Calculated properties

Within PBEsol, K replacing Si (K_Si) in beta-silicon carbide (defect charge +1, spin magnetic moment 2 μB) is found to have a shortest K–C interatomic distance of 2.30 Å, a radial force constant of the shortest K–C pair of 6.0 eV/Å², a K–C distance (2nd to 4th nearest C atoms) of 2.34 Å and a K–C stretching force constant for the 2nd to 4th nearest C atoms of 5.7 eV/Å².